First-principles data

BaCd$_{2}$P$_{2}$ (space group P$\bar{3}$m1) (at the lattice parameters of BaCd$_{2}$As$_{2}$) was studied in GGA-PBE, where its c$_{33}$ equals 70.53 GPa, its c$_{44}$ equals 23.94 GPa, its Poisson's ratio (Voigt–Reuss–Hill average) equals 0.195, its polycrystalline P-wave velocity equals 3.748 km/s, its v$_{t}$ (polycrystal) equals 2.307 km/s and its elastic Debye temperature θ$_{D}$ equals 248.3 K.
Within GGA-PBE, ZrO$_{2}$ (space group P4$_{2}$/nmc) is found to have a c$_{33}$ of 250.9 GPa, a c$_{44}$ of 12.00 GPa and a Poisson's ratio (Voigt–Reuss–Hill average) of 0.361. When ZrO2 (P42/nmc) is measured, the Poisson's ratio is 0.31 (298 K, partially stabilised with 3 mol% Y2O3).
wurtzite AlAs was studied in GGA-PBE, where its c$_{33}$ equals 141.3 GPa, its c$_{44}$ equals 31.71 GPa, its Poisson's ratio (Voigt–Reuss–Hill average) equals 0.259, its Vickers hardness H$_{V}$ from an empirical formula equals 5.827 GPa, its polycrystalline P-wave velocity equals 5.749 km/s and its v$_{t}$ (polycrystal) equals 3.277 km/s. When AlAs (F-43m) is measured, the longitudinal speed of sound is 5.7 km/s (approximate, derived from GaAs/AlAs superlattice line frequencies with elastic model, along growth axis, Raman folded acoustic phonons). When AlAs (sphalerite, F-43m) is measured, the microindentation hardness is 5 GPa (50 g load). When AlAs (zincblende, F-43m) is measured, the Poisson's ratio is 0.3.
Th$_{2}$GaH$_{4}$ (space group I4/mcm) was studied in r²SCAN, where its c$_{33}$ equals 214.6 GPa, its c$_{44}$ equals 64.07 GPa, its Poisson's ratio (Voigt–Reuss–Hill average) equals 0.234, its polycrystalline P-wave velocity equals 4.503 km/s, its v$_{t}$ (polycrystal) equals 2.655 km/s and its elastic Debye temperature θ$_{D}$ equals 369.7 K.